Computed values

RPBE ΔSCF on r2SCAN+rVV10 geometries predicts that a C atom (in C2H6Si; bonded to 3 H and Si, and to Mo of the surface) of the adsorbed product of the step SiMe3* → SiMe2* + Me* (earlier: SiMe3(NMe2) dissociates at its bond to NMe2) on pristine Mo(110) (θ = 0.89 nm⁻²) (remark: its lab check passed, but had no case like this; the product may have lower forms) has a core-level C 1s binding energy (from the Fermi level, calibrated to one measured line) of 283.99 eV. r2SCAN ΔSCF on r2SCAN+rVV10 geometries predicts that a C atom (in C7H9O2Si; bonded to H and 2 C; one of 5 alike) of the adsorbed product of the step O-SiPh(OMe)2* + H2O → O-SiPh(OH)(OMe)* + MeOH (earlier: SiPh(OMe)3 binds at O-H and loses OMe as MeOH) on amorphous SiO2 with 4.1 OH per nm² (coverage 0.69 per nm²) (remark: its lab check passed, but had no case like this; one small patch, and a learned potential made the glass; the surface is metastable, as it has a lower form; the product may have lower forms) has a core-level C 1s binding energy (from the vacuum level of the adsorbate-free surface, calibrated to one measured line) of 289.79 eV. RPBE ΔSCF on r2SCAN+rVV10 geometries predicts that a C atom (bonded to 2 H and 2 C; one of 4 alike) of intact adsorbed HexSH on O(2×2)/Ru(0001) surface with hcp-site O at 1/4 ML coverage (θ = 0.99 nm⁻²) (remark: its lab check passed, but had no case like this; the hole is probably overscreened in this small cell) has a core-level C 1s binding energy (from the Fermi level, calibrated to one measured line) of 284.87 eV. r2SCAN ΔSCF on r2SCAN+rVV10 geometries predicts that a C atom (bonded to 2 H, C and Al; C-C 1.53 Å, C-Al 1.99 Å; one of 2 alike) of intact adsorbed AlEt3 on bare Si(100) p(2×2) surface with tilted dimers (θ = 0.85 nm⁻²) (remark: its lab check passed, but had no case like this; at best metastable, as a reacted form is lower) has a core-level C 1s binding energy (from the vacuum level of the adsorbate-free surface, calibrated to one measured line) of 287.93 eV. r2SCAN ΔSCF on r2SCAN+rVV10 geometries gives a C atom (bonded to 3 H and C) of intact adsorbed acetic acid on aminated m-HfO2(001) surface with bridging NH2 and bridging OH coverages of 3.8 and 3.8 nm⁻², respectively (θ = 0.95 nm⁻²) (remark: its lab check passed, but had no case like this; the surface is metastable, as it has a lower form; at best metastable, as a reacted form is lower; a bond of the surface opens) a core-level C 1s binding energy (from the vacuum level of the adsorbate-free surface, calibrated to one measured line) of 289.72 eV. PBEsol ΔSCF on r2SCAN+rVV10 geometries predicts that a C atom (in CCl2; bonded to 2 Cl) of reacted CCl4 (split into CCl2 (on Cu) and 2 × Cl (on Cu)) on bare Cu(111) (coverage 1.14 per nm²) (remark: its lab check passed, but had no case like this; other products may be lower) has a core-level C 1s binding energy (from the Fermi level, calibrated to one measured line) of 284.38 eV. PBEsol ΔSCF on r2SCAN+rVV10 geometries predicts that a C atom (bonded to H, 2 C and Ru; one of 8 alike) of intact adsorbed Ru(EtCp)2 on clean α-Al2O3(0001) (θ = 0.73 nm⁻²) (remark: its lab check passed, but had no case like this) has a core-level C 1s binding energy (from the vacuum level of the adsorbate-free surface, calibrated to one measured line) of 290.24 eV. PBEsol ΔSCF on r2SCAN+rVV10 geometries predicts that a C atom (bonded to O, and to 4 W of the surface) of intact adsorbed CO on pristine W(110) (θ = 0.88 nm⁻²) (remark: its lab check passed, but had no case like this) has a core-level C 1s binding energy (from the Fermi level, calibrated to one measured line) of 284.91 eV. PBEsol ΔSCF on r2SCAN+rVV10 geometries gives a C atom (bonded to 2 C and 2 Co) of intact adsorbed dicobalt hexacarbonyl tert-butylacetylene on pristine Rh(111) (θ = 1.01 nm⁻²) (remark: its lab check passed, but had no case like this; at best metastable, as a reacted form is lower) a core-level C 1s binding energy (from the Fermi level, calibrated to one measured line) of 283.93 eV.